Computed values

[ωB97X-D3(BJ)] post-reaction complex for the gas-phase silyl transfer Ta(CH3O)5 + SiH4 → Ta(CH3O)4(SiH3) + CH3OH, singlet state: r(Ta–O) of the scissile bond = 2.36 Å, Ta-O MBO (bond broken on reaction) = 0.30, r(H–Si) of the scissile bond = 2.58 Å, H-Si MBO (bond broken on reaction) = 0.03, distance between the Ta and Si atoms that become bonded in the reaction = 2.70 Å, bond order (Mayer) of the Ta–Si bond formed on going from reactants to products = 0.87